Simulation summary

1. orthorhombic Sm2SeS2 (Immm): r2SCAN+rVV10 (remark: 4f moments left out) net spin moment 0.00 μB/atom